Formula & Space group & Case & Method & Remark & Valence band maximum below the vacuum level [eV] & expt. \\
\hline
InAs (indium arsenide) & Pa3̄ & (001) surface, t_film = 7.5 Å & GGA-PBE & doubtful: the cells may differ in a second way, such as a distortion that only some of them made, so their differences needn't come from the stated change & 5.10 & InAs (F-43m): ionisation energy = 5.3 eV (photoemission threshold) \\
TeSe5 & C2 & (100) surface, 21.0 Å film & PBE0@PBE & - & 6.06 & - \\
KF (potassium fluoride) & Fm3̄m & (001) surface, t_film = 21.2 Å & GGA-PBEsol & - & 6.06 & KF (Fm-3m): ionisation energy = 10.44 eV (photoelectric threshold) \\
akimotoite (MgSiO3) & R-3 & (11-20) surface, 4.7 Å film & r²SCAN & - & 6.93 & - \\
wurtzite SiGe & P63mc & (10-10) surface, 10.2 Å film, hydrogen-capped & LDA & - & 4.47 & - \\
AlBN2 & Pmc21 & (010) surface, 20.1 Å film & GGA-PBE & - & 5.28 & - \\
Sn3SiS8 & - & neutral S vacancy (site 3 of 3) in a sheet, 24-atom cell & GGA-PBEsol & doubtful & 5.76 & - \\
trigonal magnesium bismuthide & - & (112̄0) surface, t_film = 4.7 Å & HSE03 & - & 4.70 & - \\